First-principles data

- Mg3HgZn2Te6 (P3m1), Ag substituting for Hg, 1 in 4: PBEsol+D3(BJ) (remark: doubtful: it includes the strain energy of another functional's geometry) substitution energy 0.71 eV
- ordered Hf0.5Zr0.25Ti0.25Se2, Cl on the Se site (site 2 of 4) in a sheet, 1-in-16 replacement: DFT (r2SCAN) work function 5.06 eV
- trigonal Cd2Zn4SeTe5 (P3m1), neutral Cd self-interstitial, 36-atom host supercell, chemical potentials taken from the elemental phases: DFT (r2SCAN) (remark: doubtful: it includes the strain energy of another functional's geometry) defect formation energy 2.50 eV
- Hg (P63/mmc), (10-10) surface, 11.0 Å film: HISS (remark: doubtful: it includes the strain energy of another functional's geometry) surface energy 0.16 J/m²
- orthorhombic ordered Mg0.5Zn0.5Se (Pmn21), (100) surface, 8.2 Å thick layer: HSEsol (remark: doubtful: it includes the strain energy of another functional's geometry) surface energy 0.47 J/m²
- rhombohedral Mg2Au4AgAl (R-3m), (11-20) surface, 11.4 Å thick layer: WC work function 4.35 eV
- tetragonal Mg4Ag3Ga (P4/mmm), Cd on the Ag site (site 2 of 2), 1-in-12 replacement: optB86b-vdW (remark: doubtful) density of states within about 0.4 eV of the Fermi level 0.286 states/eV per atom
- Sc9Bi3CN2 (P-3m1): DFT (r2SCAN) volume 18.4 Å³ per atom
- Mg6STeSe4 (C2/m): DFT-PBEsol bulk modulus 63 GPa
- cubic W (Im-3m): DFT (LDA) density of states within about 0.4 eV of the Fermi level 0.476 states/eV per atom
- orthorhombic ordered Sr2Al1.5Ga1.5 (Amm2): PET-OMAD-S (machine-learned potential) volume 28.0 Å³ per atom
- hexagonal Zr3TiWSi3 (P-6c2), Sc on the Ti site, 1-in-4 replacement: DFT (r2SCAN) lattice constant a 7.773 Å, lattice constant c 5.311 Å, mean distance from the doped site to its 8 nearest neighbours 2.759 Å, change in volume per atom 0.984 %